Computed values

compound; space group; case; functional; remark; classical electron capture barrier at charge +1 from the configuration coordinate diagram [eV]; classical hole capture barrier at charge 0 from the configuration coordinate diagram [eV]
ZnGaInO₄; P2/m; substitutional nitrogen impurity at the oxygen site paired with interstitial hydrogen, with its cations ordered, on the O site with 2 Ga + 2 Zn neighbours at a mean 2.03 Å, net spin 1 μB at charge +1 and 0 μB at charge 0, in a metastable form at charge +1; DFT-HSE06; "one charge is never the lowest (negative U); the pair isn't bound at some charges; such barriers missed their lab check, and real ones can be far lower"; 1.12; 0.07